Simulation summary

At the PW91 level, a 2D slab of HgBiSe$_{2}$S shows a hole mass (harmonic mean over directions) of 1.907 m_e.

According to DFT-PBEsol, CoBC (space group P$\bar{6}$m2) has a net magnetic moment of 0.55 μB/atom.

At the GLLB-SC level, gallium mononitride (space group P6$_{3}$/mmc) shows a calculated band gap of 3.00 eV. Experimentally, GaN (adamantine) has a band gap of 3.4 eV (300 K).

At the MEAM (force field) level, Co2Pd (space group P-3m1) (-0.75% uniaxial strain along [0001]) shows an energy relative to the unstrained cell of 0.671 meV/atom and a uniaxial stress, positive in tension of -2.282 GPa.